DFT results

Within r2SCAN, Al1 Fe1 Hf1 [Amm2] (remark: the magnetic order is undecided) is found to have a magnetization M of 0.0 μ_B/atom.

B2 Ir5 Mg2 Mn1 [P4/mbm] was studied in r2SCAN, where its formation energy per atom equals -0.5 eV per atom.

barium thiosilicate [Pnma] was studied in r2SCAN, where its position of the hole polaron level relative to the valence band edge equals 1.36 eV and its self-trapping energy EST of a hole equals 0.45 eV.

Within r2SCAN+rVV10, the (111) surface of Cs4Au [Cmmm] is found to have an E_surf of 0.1 J/m^2.